Computed values

Compound  Symmetry  System  Functional  Maximum local magnetic moment at a rigid opening of 2.2 Å [μB]  Largest magnetic moment on any atom after complete rigid separation [μB]
Co  P63/mmc  cleavage through a sheet of interstitial C in the (0001) plane, 4.78 C per nm² or 1 per 4 primitive cells of the plane, neutral cell, cut between atomic planes 1.98 Å apart  DFT-PBEsol  1.86  1.86